r²SCAN gives an O atom (bonded to 3 In; 2.57 Å from the defect) at an O vacancy holding one H (charge -1; as H on metal; the missing O was bonded to 4 In; nearest metals In at 2.0 Å, In at 2.2 Å, In at 2.3 Å, In at 2.4 Å and Zn at 3.3 Å) in amorphous indium zinc oxide with an atomic In:Zn ratio of 5:1 (remark: not checked against measurements; a learned potential made the glass; it may ionize in a larger cell; metals trap two of the electrons, and in HSE06 such forms are almost never as stable as charge +1; without the cell's charged background, about 0.2 eV higher per unit of positive charge; with the core hole its sign may differ) an initial-state O 1s binding energy relative to the average for oxygen in the defect-free film of -0.06 eV and an initial-state ΔBE(O 1s) vs. the same atom without the defect of 0.10 eV. r²SCAN gives an O atom (bonded to 3 In and 1 Ga; 2.92 Å from the defect) at an O vacancy with one H 2.1 Å away (charge -1; as H on metal; the missing O was bonded to 2 In and 1 Ga; the metals nearest to the vacant site are Ga at 1.5 Å, In at 1.7 Å, In at 2.3 Å, Ga at 3.8 Å and In at 3.9 Å) in amorphous In-Ga-Zn-O (In:Ga:Zn = 2:1:1) (remark: not checked against measurements; a learned potential made the glass; metals trap two of the electrons, and in HSE06 such forms are almost never as stable as charge +1; without the cell's charged background, about 0.2 eV higher per unit of positive charge; with the core hole its sign may differ) an initial-state O 1s binding energy relative to the average for oxygen in the defect-free film of 0.15 eV and an initial-state ΔBE(O 1s) vs. the same atom without the defect of -0.24 eV. r²SCAN gives an O atom (bonded to 4 In; 2.84 Å from the defect) at an O vacancy (charge +2; the missing O was bonded to 3 In; nearest metals In at 2.4 Å, In at 2.5 Å, Zn at 2.8 Å, In at 3.2 Å and In at 3.4 Å) in amorphous indium zinc oxide with an atomic In:Zn ratio of 2:1 (remark: not checked against measurements; a learned potential made the glass; without the cell's charged background, about 0.2 eV higher per unit of positive charge; with the core hole its sign may differ) an initial-state O 1s binding energy relative to the average for oxygen in the defect-free film of 0.49 eV and an initial-state ΔBE(O 1s) vs. the same atom without the defect of 0.40 eV. r²SCAN gives an O atom (bonded to 3 Ga; 3.15 Å from the defect) at interstitial H (charge -1; as H on metal; nearest metals Ga at 1.5 Å, Zn at 2.2 Å, Ga at 2.7 Å, Ga at 3.2 Å and Zn at 3.7 Å) in amorphous gallium zinc oxide with an atomic Ga:Zn ratio of 2:1 (remark: not checked against measurements; a learned potential made the glass; usually not the lowest form at this charge; without the cell's charged background, about 0.2 eV higher per unit of positive charge; with the core hole its sign may differ) an initial-state O 1s binding energy relative to the average for oxygen in the defect-free film of 0.75 eV and an initial-state ΔBE(O 1s) vs. the same atom without the defect of -0.07 eV. r²SCAN gives an O atom (bonded to 2 In and 1 Ga; 4.00 Å from the defect) at an O vacancy (charge +2; the missing O was bonded to 2 In and 1 Ga; nearest metals In at 2.3 Å, Ga at 2.3 Å, In at 2.4 Å, Ga at 3.2 Å and In at 3.4 Å) in amorphous indium gallium oxide with an atomic In:Ga ratio of 3:1 (remark: not checked against measurements; a learned potential made the glass; includes a lasting rearrangement of the glass; without the cell's charged background, about 0.2 eV higher per unit of positive charge; with the core hole its sign may differ) an initial-state O 1s binding energy relative to the average for oxygen in the defect-free film of 0.04 eV and an initial-state ΔBE(O 1s) vs. the same atom without the defect of 0.12 eV. r²SCAN predicts that an O atom (bonded to 1 Ga and 3 Zn; 3.25 Å from the defect) at an O vacancy holding one H (charge +1; as H on metal; the missing O was bonded to 2 Ga and 1 Zn; nearest metals Zn at 1.9 Å, Ga at 2.0 Å, Ga at 3.1 Å, Zn at 3.3 Å and Zn at 3.5 Å) in amorphous Ga-Zn oxide (Ga:Zn = 1:1) (remark: not checked against measurements; a learned potential made the glass; without the cell's charged background, about 0.2 eV higher per unit of positive charge; with the core hole its sign may differ) has an initial-state O 1s binding energy relative to the average for oxygen in the defect-free film of 0.59 eV and an initial-state ΔBE(O 1s) vs. the same atom without the defect of 0.26 eV. r²SCAN predicts that an O atom (bonded to 3 In and 1 Zn; 2.78 Å from the defect) at an O vacancy (charge +2; the missing O was bonded to 5 Zn; nearest metals Zn at 2.0 Å, Zn at 2.1 Å, Zn at 2.1 Å, Zn at 2.5 Å and Zn at 2.5 Å) in amorphous indium zinc oxide with an atomic In:Zn ratio of 1:2 (remark: not checked against measurements; a learned potential made the glass; includes a lasting rearrangement of the glass; without the cell's charged background, about 0.2 eV higher per unit of positive charge; with the core hole its sign may differ) has an initial-state O 1s binding energy relative to the average for oxygen in the defect-free film of 0.20 eV and an initial-state ΔBE(O 1s) vs. the same atom without the defect of -0.04 eV. r²SCAN predicts that an O atom (bonded to 1 In, 1 Ga and 2 Zn; 3.97 Å from the defect) at an O vacancy holding one H (charge -1; as H on metal; the missing O was bonded to 1 In, 1 Ga and 2 Zn; nearest metals Ga at 1.7 Å, Zn at 1.9 Å, In at 2.1 Å, Zn at 2.2 Å and Zn at 3.4 Å) in amorphous InGaZnO4 generated with a cooling rate of 270 K/ps (remark: not checked against measurements; a learned potential made the glass; metals trap two of the electrons, and in HSE06 such forms are almost never as stable as charge +1; without the cell's charged background, about 0.2 eV higher per unit of positive charge; with the core hole its sign may differ) has an initial-state O 1s binding energy relative to the average for oxygen in the defect-free film of 0.11 eV and an initial-state ΔBE(O 1s) vs. the same atom without the defect of 0.01 eV. r²SCAN predicts that an O atom (neighbours Ga at 1.82 Å (which has 4 O), Ga at 1.87 Å (4 O), In at 2.15 Å (5 O); 2.58 Å from the defect) at an O vacancy holding one H (charge +1; as H on metal; the missing O was bonded to 2 In and 2 Ga; nearest metals Ga at 1.9 Å, In at 2.1 Å, In at 2.3 Å, Ga at 2.5 Å and Ga at 3.7 Å) in amorphous indium gallium oxide with an atomic In:Ga ratio of 1:2 (remark: not checked against measurements; a learned potential made the glass; the structure isn't a minimum in HSE06; without the cell's charged background, about 0.2 eV higher per unit of positive charge; with the core hole its sign may differ) has an initial-state O 1s binding energy relative to the average for oxygen in the defect-free film of 0.80 eV and an initial-state ΔBE(O 1s) vs. the same atom without the defect of 0.62 eV. r²SCAN predicts that an O atom (bonded to 1 In and 3 Zn; 3.89 Å from the defect) at interstitial H (charge +1; as a hydroxyl; nearest metals Zn at 2.2 Å, Zn at 2.3 Å, Zn at 2.5 Å, Zn at 2.7 Å and Zn at 2.7 Å) in amorphous indium zinc oxide with an atomic In:Zn ratio of 1:3 (remark: not checked against measurements; a learned potential made the glass; without the cell's charged background, about 0.2 eV higher per unit of positive charge; with the core hole its sign may differ) has an initial-state O 1s binding energy relative to the average for oxygen in the defect-free film of -0.08 eV and an initial-state ΔBE(O 1s) vs. the same atom without the defect of -0.29 eV. r²SCAN predicts that an O atom (bonded to 1 In, 1 Ga and 2 Zn; 3.29 Å from the defect) at an O vacancy (charge +2; the missing O was bonded to 4 Zn; nearest metals Zn at 1.9 Å, Zn at 2.2 Å, Zn at 2.4 Å, Zn at 2.7 Å and Zn at 2.9 Å) in amorphous In-Ga-Zn-O (In:Ga:Zn = 1:1:2) (remark: not checked against measurements; a learned potential made the glass; without the cell's charged background, about 0.2 eV higher per unit of positive charge; with the core hole its sign may differ) has an initial-state O 1s binding energy relative to the average for oxygen in the defect-free film of 0.66 eV and an initial-state ΔBE(O 1s) vs. the same atom without the defect of 0.22 eV. r²SCAN gives an O atom (bonded to 2 In and 1 Ga; 2.88 Å from the defect) at an O vacancy holding one H (charge -1; as H on metal; the missing O was bonded to 1 In, 1 Ga and 1 Zn; nearest metals Zn at 1.9 Å, Ga at 1.9 Å, In at 2.2 Å, Ga at 3.2 Å and In at 3.7 Å) in amorphous In-Ga-Zn oxide (In:Ga:Zn = 3:2:1) (remark: not checked against measurements; a learned potential made the glass; metals trap two of the electrons, and in HSE06 such forms are almost never as stable as charge +1; without the cell's charged background, about 0.2 eV higher per unit of positive charge; with the core hole its sign may differ) an initial-state O 1s binding energy relative to the average for oxygen in the defect-free film of -0.11 eV and an initial-state ΔBE(O 1s) vs. the same atom without the defect of -0.07 eV.